{"formula": "CsCl-type caesium hydride", "case": "+2.25% shear strain between [110] and [001]", "xc": "LDA", "remark": "doubtful", "hole mass (harmonic mean over directions) [m_e]": 0.349}
{"formula": "MgCdNiF6", "sg": "P-31c", "xc": "r²SCAN", "largest spin moment on one atom [μB]": 1.760}
{"formula": "ordered Ta0.5Nb1.5Se3", "sg": "Pm", "xc": "r²SCAN", "density of states within about 0.2 eV of the Fermi level [states/eV per atom]": 0.408}
{"formula": "Sr2ZrTiO6", "sg": "I4/m", "xc": "PBEsol", "volume [Å³/atom]": 12.7}
{"formula": "SnSiO4", "sg": "C2", "case": "-2% uniaxial strain along [001]", "xc": "PBE", "longest distance from Si to its first shell of neighbours [Å]": 1.641, "mean transverse strain [%]": 0.235}
{"formula": "caesium dihydrogen phosphate", "sg": "P21", "case": "-2.4% biaxial strain in the (001) plane, other dimensions held", "xc": "r²SCAN", "lowest optical phonon at the zone centre (negative if imaginary) [cm⁻¹]": 47.91, "mean electronic relative permittivity": 2.375, "long-wavelength refractive index (mean over directions)": 1.541, "measured": "unstrained CsH2PO4 (P21/m): refractive index = 1.524 (at 589 nm, greatest principal value, optical microscopy)"}
{"formula": "gallium monotelluride", "case": "2D sheet, -1% biaxial strain in its plane", "xc": "PBEsol", "mean distance to the nearest neighbour [Å]": 2.544, "height between the outermost atoms [Å]": 5.027, "shortest distance from Te to its first shell of neighbours [Å]": 2.653, "longest distance from Te to its first shell of neighbours [Å]": 2.653}
{"formula": "rutile magnesium difluoride", "xc": "PBEsol", "remark": "doubtful", "mean distance to the nearest neighbour [Å]": 1.989}
{"formula": "Pt3Ag", "sg": "Pm-3m", "xc": "PBE", "remark": "doubtful", "density of states within about 0.2 eV of the Fermi level [states/eV per atom]": 0.883}
{"formula": "PbTi2NbO6", "sg": "P4/mmm", "xc": "r²SCAN", "net magnetic moment [μB/atom]": 0.28}
{"formula": "Ti2Si3C5", "sg": "R3m", "xc": "PET-OMat-S (machine-learned potential)", "shear modulus (Hill average) [GPa]": 86.02, "Young's modulus (Hill average) [GPa]": 222.6, "elastic constant C11 [GPa]": 335.9, "elastic constant C12 [GPa]": 90.83, "elastic constant C13 [GPa]": 104.5, "elastic constant C33 [GPa]": 349.4}
{"formula": "TlAlPAs", "sg": "P3m1", "case": "on the lattice of InAlPAs", "xc": "PBEsol", "lowest optical phonon at the zone centre (negative if imaginary) [cm⁻¹]": 37.06}